DFT-r2SCAN gives RuIrGe₂ (Pmc2₁) a small-sphere absorption in water over the 400–700 nm range of 9.3 μm²/μm³ and a small-sphere absorption in water over the 700–1350 nm range of 4.3 μm²/μm³.
DFT-r2SCAN gives Cs₄KHg₃F₁₂ (Im3̄m) a m(Hg) of 0.12 Bohr magnetons.
DFT-r2SCAN gives Pd₇InSe₂ (I4/mmm) a real part of the relative permittivity at 633 nm of -7.2 and an optical dielectric constant (imaginary part, 633 nm) of 17.
DFT-r2SCAN gives NbNiRuRh (Pmmm) a formation energy per atom of -0.34 eV atom⁻¹.
DFT-r2SCAN gives VCrNiPt (Pmmm) an unscreened plasma frequency of 4.47 eV, a r.m.s. Fermi speed of 3.70 ×10⁵ m/s, a λ × ρ0 of 9.92 ×10⁻¹⁶ Ω m², a lowest plasma frequency ωp of 3.91 eV, a largest intraband plasma frequency of 5.31 eV and a resistivity × MFP along the best axis of 7.10 ×10⁻¹⁶ Ω m².
DFT-r2SCAN predicts that Ti2Mn2CoIrGe2 (P-4m2) has an αs (opaque sample) of 46 %, a light transmittance τv of a 10 nm layer of 12 %, a spectral width of the hyperbolic regime of 0.00 eV and a ⟨ε2^inter⟩ (800–2500 nm) of 8.3.
DFT-r2SCAN gives BaAu₄As₃ (P4/mmm) an imaginary part of the interband dielectric function at 0.5 eV of 44, an imaginary part of the interband dielectric function at 0.75 eV of 32, an imaginary part of the interband dielectric function at 1 eV of 22, an imaginary part of the interband dielectric function at 1.25 eV of 19, an imaginary part of the interband dielectric function at 1.5 eV of 21 and an imaginary part of the interband dielectric function at 2 eV of 19.
DFT-r2SCAN gives LaAu₂Zn (Pnma) a per-atom electron population of the occupied Zn(3d) states of 10 and an occupied Zn 3d band center relative to the Fermi level of -7.62 eV.